(001) NbCoAs surface in Pnma, #62, top layer Co, then As by r2SCAN meta-GGA → isotropic part of the surface stress tensor (positive for tension) 2.9 N/m
(110) Cs<sub>2</sub>PoI<sub>6</sub> surface in Fm-3m, #225, top layer half a plane of I, then Cs<sub>2</sub>PoI<sub>2</sub> by r2SCAN+rVV10 → isotropic part of the surface stress tensor (positive for tension) 0.0 N/m